Computed values

When a neutral Zn-site vacancy (site 6 of 8) in rhombohedral S1 Se7 Zn8 (No. 160) (pure-element reservoirs, 48-atom supercell) is calculated with r2SCAN, the formation enthalpy is 3.79 eV.

We ran r2SCAN on ZnO (R3m) and found that its a is 3.229 Å and its c-axis length is 23.53 Å.

We ran LDA on neutral Rh on the Zr site in trigonal Au1 Ir1 Rh1 Zn3 Zr3 (No. 143) (simulation box of 27 atoms) and found that its near-Fermi-level density of states (DOS, window half-width ≈ 0.4 eV) is 0.582 states/eV per atom.

We ran r2SCAN on a neutral Zr vacancy in Hf3ZrC2Te2 (P3m1) (32-atom cell) and found that its average outward displacement of the defect's nearest neighbors is 0.114 Å and its max. displacement of host atoms is 0.115 Å.